Computed values

1. orthorhombic MoW$_{3}$Nb (Fmm2, orthorhombic), pressure: 8 GPa: MS-PBEl mean density of states in a window of roughly ±0.2 eV centred on E$_{F}$ 0.430 states/eV per atom
2. NiAg4Al5 (P3m1), -1% biaxial strain in the (0001) plane: v2-sregTM mean density of states in a window of roughly ±0.2 eV centred on E$_{F}$ 0.371 states/eV per atom
3. tetragonal Al$_{5}$SiS$_{4}$ (I4/m, tetragonal), pressure: 8 GPa: HSEsol mean density of states in a window of roughly ±0.2 eV centred on E$_{F}$ 0.221 states/eV per atom
4. cubic ZnAg$_{2}$Sc (Fm-3m, cubic): mBEEF mean density of states in a window of roughly ±0.2 eV centred on E$_{F}$ 0.568 states/eV per atom, average electron speed at the Fermi level 5.758 10⁵ m/s
5. Pd4Ge (P4/nbm), on the lattice of Au4Ge: PBEsol+SOC (remark: doubtful) mean density of states in a window of roughly ±0.2 eV centred on E$_{F}$ 0.566 states/eV per atom
6. tetragonal Ru$_{3}$Nb$_{2}$ (I4/mmm, tetragonal), same cell size and shape as V$_{2}$Ru$_{3}$: TPSS mean density of states in a window of roughly ±0.2 eV centred on E$_{F}$ 0.960 states/eV per atom
7. tetragonal CuYSi (P4/nmm, tetragonal): GGA-PBEsol mean density of states in a window of roughly ±0.2 eV centred on E$_{F}$ 0.387 states/eV per atom
8. monoclinic WMoP2As2 (Cm, #8), +2.25% equibiaxial strain in (010), other strain components zero: r²SCAN mean density of states in a window of roughly ±0.2 eV centred on E$_{F}$ 0.161 states/eV per atom, strain energy per atom 19.82 meV atom⁻¹, average in-plane stress (tensile positive) 8.543 GPa
9. tetragonal Ru$_{4}$TaNb$_{3}$ (P4/mmm, tetragonal): WC mean density of states in a window of roughly ±0.2 eV centred on E$_{F}$ 0.897 states/eV per atom
10. Zr2TiBi (Cmcm), -2.25% uniaxial strain along [001], other dimensions held: WC mean density of states in a window of roughly ±0.2 eV centred on E$_{F}$ 1.043 states/eV per atom
11. Mn2CoInN (P4/mmm), -2% biaxial strain in the (001) plane: GGA-PBEsol mean density of states in a window of roughly ±0.2 eV centred on E$_{F}$ 0.845 states/eV per atom, electron spin polarization in an energy window around E$_{F}$ -20.08 %, maximum spin magnetic moment on a single atom 1.522 μ_B, average in-plane stress (tensile positive) -10.19 GPa
12. TiPt2Si6 (P-3m1), on the lattice of TiNi2Si6: GGA-PBEsol mean density of states in a window of roughly ±0.2 eV centred on E$_{F}$ 0.402 states/eV per atom
13. rhombohedral Ag$_{2}$PdMg$_{4}$ (R-3m, rhombohedral): HSE mean density of states in a window of roughly ±0.2 eV centred on E$_{F}$ 0.315 states/eV per atom
14. monoclinic Cr$_{2}$V$_{2}$C$_{3}$ (C2/m, monoclinic), (001) biaxial strain, ε = +0.5%: r²SCAN mean density of states in a window of roughly ±0.2 eV centred on E$_{F}$ 0.647 states/eV per atom, strain energy per atom 0.746 meV atom⁻¹, average in-plane stress (tensile positive) 2.529 GPa
15. trigonal Pr$_{2}$O$_{2}$Se (P-3m1, trigonal), same cell size and shape as Pr$_{2}$O$_{2}$S: MS-B86bl (remark: doubtful: the cell isn't fully relaxed) mean density of states in a window of roughly ±0.2 eV centred on E$_{F}$ 1.733 states/eV per atom, electron spin polarization in an energy window around E$_{F}$ 100 %, maximum spin magnetic moment on a single atom 1.902 μ_B
16. L10 RhTi, (001) biaxial strain, ε = +2%: r²SCAN-L mean density of states in a window of roughly ±0.2 eV centred on E$_{F}$ 1.368 states/eV per atom, average electron speed at the Fermi level 3.338 10⁵ m/s, average in-plane stress (tensile positive) 2.138 GPa
17. orthorhombic AlCuAg (Imma, orthorhombic): LDA mean density of states in a window of roughly ±0.2 eV centred on E$_{F}$ 0.204 states/eV per atom
18. rhombohedral As$_{2}$Ga$_{2}$S$_{3}$Te$_{3}$ (R3m, rhombohedral): LAK (remark: doubtful: the average over energy may be far from the value at the Fermi level itself, and can even change the other way) mean density of states in a window of roughly ±0.2 eV centred on E$_{F}$ 0.121 states/eV per atom
19. tetragonal Mo$_{2}$N (I4$_{1}$/amd, tetragonal), under uniaxial strain of +1.6% in the [110] direction: GGA-PBEsol mean density of states in a window of roughly ±0.2 eV centred on E$_{F}$ 0.683 states/eV per atom, strain energy per atom 3.646 meV atom⁻¹, stress along the uniaxial loading direction (positive for tension) 6.287 GPa
20. hexagonal WTiAs (P-62m, hexagonal): MS-B86bl mean density of states in a window of roughly ±0.2 eV centred on E$_{F}$ 0.371 states/eV per atom
21. orthorhombic IrCuNi (Imma, orthorhombic), pressure: 4.5 GPa: HSE mean density of states in a window of roughly ±0.2 eV centred on E$_{F}$ 0.365 states/eV per atom, electron spin polarization in an energy window around E$_{F}$ -39.58 %, maximum spin magnetic moment on a single atom 0.969 μ_B
22. D022 Al$_{3}$Nb, (110) biaxial strain, ε = -1%: HSE mean density of states in a window of roughly ±0.2 eV centred on E$_{F}$ 0.115 states/eV per atom, strain energy per atom 3.557 meV atom⁻¹, average in-plane stress (tensile positive) -3.704 GPa
23. monoclinic Ru$_{2}$Cr (C2/m, monoclinic): BLYP mean density of states in a window of roughly ±0.2 eV centred on E$_{F}$ 1.048 states/eV per atom
24. orthorhombic CuFeZr$_{3}$ (Fmmm, orthorhombic): SOGGA mean density of states in a window of roughly ±0.2 eV centred on E$_{F}$ 1.023 states/eV per atom
25. tetragonal PdSc$_{5}$Si$_{4}$ (P4/mmm, tetragonal): AM05 (remark: doubtful: the cell's symmetry or starting geometry may have kept it from a lower structure) mean density of states in a window of roughly ±0.2 eV centred on E$_{F}$ 1.016 states/eV per atom
26. Hf2TiTe6 (C2/m): rev-vdW-DF2 mean density of states in a window of roughly ±0.2 eV centred on E$_{F}$ 0.362 states/eV per atom
27. tetragonal InZn$_{2}$MnN (P4/mmm, tetragonal): PBEsol+SOC mean density of states in a window of roughly ±0.2 eV centred on E$_{F}$ 0.430 states/eV per atom, maximum spin magnetic moment on a single atom 3.145 μ_B, magnitude of the largest atomic orbital magnetic moment 0.049 μ_B
28. hexagonal CaAs (P6$_{3}$/mmc, hexagonal), starting prototype: wurtzite: GGA-PBEsol mean density of states in a window of roughly ±0.2 eV centred on E$_{F}$ 1.469 states/eV per atom, average electron speed at the Fermi level 2.149 10⁵ m/s, relative total energy (P-62m phase taken as zero) 536.8 meV atom⁻¹
29. monoclinic Pt$_{2}$NbS$_{4}$Se$_{2}$ (C2/m, monoclinic), pressure: 1.5 GPa: r²SCAN+D3(BJ) mean density of states in a window of roughly ±0.2 eV centred on E$_{F}$ 0.455 states/eV per atom
30. rhombohedral CrTa$_{3}$Zr$_{2}$ (R-3m, rhombohedral), under uniaxial strain of +2.4% in the [1-100] direction: rMS-RPBEl mean density of states in a window of roughly ±0.2 eV centred on E$_{F}$ 1.382 states/eV per atom, strain energy per atom 4.450 meV atom⁻¹, stress along the uniaxial loading direction (positive for tension) 3.444 GPa
31. monoclinic MoNb$_{2}$HfC$_{4}$ (C2/m, monoclinic), under uniaxial strain of -0.75% in the [001] direction: LAK mean density of states in a window of roughly ±0.2 eV centred on E$_{F}$ 0.408 states/eV per atom
32. hexagonal In$_{2}$CuPd (P-6m2, hexagonal): LDA mean density of states in a window of roughly ±0.2 eV centred on E$_{F}$ 0.454 states/eV per atom